DFT results

optB88-vdW//r2SCAN+rVV10 gives the reaction O-H* + RuCp2 → O-Ru(C5H5)* + CpH (RuCp2 = bis(cyclopentadienyl)ruthenium) at a full inhibitor layer of butylphosphonic acid (bound by BuPO3H2 + OH* → PC4H10O3* + H2O; 0.7 per nm²) on methylated amorphous SiO2 with 2.8 × 10¹⁴ Si-CH3/cm² and 1.4 × 10¹⁴ OH/cm² (SiOCH model) (1.45 nm² cell) (remark: not checked against measurements; one patch of a glass that a learned potential made; the slab may have a lower form) a transition-state energy (relative to the separated reactants) of 1.45 eV, an activation barrier (from the adsorbed state) of 2.38 eV, a shift of the transition-state energy by the inhibitor (inhibited less uninhibited surface, each at its best site) of 0.40 eV, a reaction energy (from the separated reactants to the adsorbed products) of 0.67 eV and a reaction energy (from the separated reactants to the separated products) of 2.27 eV.